DFT results

According to GGA-PBEsol, Ru2MoTi3 (#123) has a calculated band gap of 0.0 eV.

According to rMS-RPBEl, Al2Au2Mg2Sr (#166) has a volume of 23 Å³/atom.